[harmonic transition-state theory on RPBE//rev-vdW-DF2] reaction MoO2(acac)2* → MoO(acac)2* + O* on Mo(110) precovered with 9.1 CO per nm², 1.75 nm² cell, acac: acetylacetonate (remark: the barrier may be too high, as the path starts above the reactants' lowest state; may be too fast, as any rise to the separated fragments isn't counted): base-10 logarithm of the reaction probability per incident gas molecule at 300 °C, if not blocked by the layer = -25.8